Computed values

When the (110) surface of Nb-V-Au compound Nb₂VAu (space group P4/mmm, #123) (film thickness 11.4 Å) is calculated with DFT (PBEsol) (remark: doubtful), the D(E) averaged from about 0.2 eV below to about 0.2 eV above EF is 0.912 states/eV per atom. When Sb substituting for Sn (site 1 of 2) in MoPd12Sn3 (space group P4/mmm) (1 in 6) is calculated with r2SCAN meta-GGA, the D(E) averaged from about 0.4 eV below to about 0.4 eV above EF is 0.463 states/eV per atom, the DOS spin polarization near EF is 27.34 %, the total magnetization of the cell is 2.889 μ_B and the largest local magnetic moment (spin contribution) is 1.246 μ_B. When the (110) surface of Ni-Zn compound Ni₇Zn₃ (space group C2/m, #12) (film thickness 10.3 Å) is calculated with r2SCAN meta-GGA (remark: doubtful), the work function Φ is 4.6 eV. When the (10-10) surface of MgSc2Pd3 (space group P-3m1) (11.9 Å film) is calculated with DFT (PBEsol), the E_surf is 1.5 J/m^2.